Within r2SCAN + harmonic transition-state theory, interstitial He (He(i)) diffusion in ScAl3 (No. 221) (remark: not checked against measurements; most of the impurity would be trapped at vacancies, so a measured diffusivity would be lower) is found to have a base-10 logarithm of the diffusivity D (m²/s) at 100 °C of -19.1, a base-10 logarithm of the diffusivity D (m²/s) at 400 °C of -12.9, a base-10 logarithm of the diffusivity D (m²/s) at 800 °C of -10.1, an activation energy for diffusion from the Arrhenius slope at 400 °C of 1.02 eV and a log₁₀[D₀/(m² s⁻¹)] at 400 °C of -5.3.

H migration by the interstitial mechanism in Ta2N (P-31m) (no tunneling, in the slowest direction, along [001]) was studied in r2SCAN+rVV10 + harmonic transition-state theory on rescaled r2SCAN geometries and vibrations (remark: not checked against measurements; reaching this path from the most stable site may cost more), where its base-10 logarithm of the diffusivity D (m²/s) at 100 °C equals -18.8, its base-10 logarithm of the diffusivity D (m²/s) at 400 °C equals -13.1, its base-10 logarithm of the diffusivity D (m²/s) at 800 °C equals -10.6, its activation energy for diffusion from the Arrhenius slope at 400 °C equals 0.93 eV and its log₁₀[D₀/(m² s⁻¹)] at 400 °C equals -6.2.

Interstitial F (F(i)) diffusion in AlTi (No. 123) (in the slowest direction, within the (001) plane) was studied in RPBE + harmonic transition-state theory on rescaled r2SCAN geometries and vibrations (remark: not checked against measurements; run without spin, though r2SCAN would give the crystal moments), where its base-10 logarithm of the diffusivity D (m²/s) at 100 °C equals -13.8, its base-10 logarithm of the diffusivity D (m²/s) at 400 °C equals -10.6, its base-10 logarithm of the diffusivity D (m²/s) at 800 °C equals -9.1, its activation energy for diffusion from the Arrhenius slope at 400 °C equals 0.54 eV and its log₁₀[D₀/(m² s⁻¹)] at 400 °C equals -6.5.

Within r2SCAN+rVV10 + harmonic transition-state theory on rescaled r2SCAN geometries and vibrations, interstitial H (H(i)) diffusion in Ti2CN (No. 141) (no tunneling, in the slowest direction, within the (001) plane) (remark: not checked against measurements; most of the impurity would be trapped at vacancies, so a measured diffusivity would be lower) is found to have a base-10 logarithm of the diffusivity D (m²/s) at 100 °C of -12.8, a base-10 logarithm of the diffusivity D (m²/s) at 400 °C of -10.1, a base-10 logarithm of the diffusivity D (m²/s) at 800 °C of -8.9, an activation energy for diffusion from the Arrhenius slope at 400 °C of 0.44 eV and a log₁₀[D₀/(m² s⁻¹)] at 400 °C of -6.8.

Within r2SCAN+rVV10 + harmonic transition-state theory on rescaled r2SCAN geometries and vibrations, interstitial O (O(i)) diffusion in Ta (No. 229) (remark: the same calculation in r2SCAN missed its lab check on diffusivities) is found to have a base-10 logarithm of the diffusivity D (m²/s) at 100 °C of -21.4, a base-10 logarithm of the diffusivity D (m²/s) at 400 °C of -14.9, a base-10 logarithm of the diffusivity D (m²/s) at 800 °C of -11.9, an activation energy for diffusion from the Arrhenius slope at 400 °C of 1.08 eV and a log₁₀[D₀/(m² s⁻¹)] at 400 °C of -6.8.

Interstitial P (P(i)) diffusion in AlNi (No. 221) was studied in r2SCAN + harmonic transition-state theory (remark: not checked against measurements; most of the impurity would be trapped at vacancies, so a measured diffusivity would be lower), where its base-10 logarithm of the diffusivity D (m²/s) at 100 °C equals -9.5, its base-10 logarithm of the diffusivity D (m²/s) at 400 °C equals -8.6, its base-10 logarithm of the diffusivity D (m²/s) at 800 °C equals -8.2, its activation energy for diffusion from the Arrhenius slope at 400 °C equals 0.15 eV and its log₁₀[D₀/(m² s⁻¹)] at 400 °C equals -7.5.

Within r2SCAN+rVV10 + harmonic transition-state theory on rescaled r2SCAN geometries and vibrations, interstitial Cl (Cl(i)) diffusion in NiSi (No. 62) (at rest Cl takes a site of Si and pushes that atom out, in the slowest direction, along [100]) (remark: not checked against measurements; the small cell strains the interstitial, raising its energy; the small cell strains the saddle, raising its energy; one saddle of the network is mostly a move of host atoms, with an assumed prefactor; an unconverged hop may be higher; a lower path may have been missed; most of the impurity would be trapped at vacancies, so a measured diffusivity would be lower; reaching this path from the most stable site may cost more) is found to have a base-10 logarithm of the diffusivity D (m²/s) at 100 °C of -29.3, a base-10 logarithm of the diffusivity D (m²/s) at 400 °C of -19.3, a base-10 logarithm of the diffusivity D (m²/s) at 800 °C of -14.7, an activation energy for diffusion from the Arrhenius slope at 400 °C of 1.65 eV and a log₁₀[D₀/(m² s⁻¹)] at 400 °C of -7.0.

Within RPBE + harmonic transition-state theory on rescaled r2SCAN geometries and vibrations, interstitial H (H(i)) diffusion in VN (No. 187) (no tunneling, in the slowest direction, within the (001) plane) (remark: not checked against measurements) is found to have a base-10 logarithm of the diffusivity D (m²/s) at 100 °C of -28.6, a base-10 logarithm of the diffusivity D (m²/s) at 400 °C of -18.3, a base-10 logarithm of the diffusivity D (m²/s) at 800 °C of -13.6, an activation energy for diffusion from the Arrhenius slope at 400 °C of 1.72 eV and a log₁₀[D₀/(m² s⁻¹)] at 400 °C of -5.5.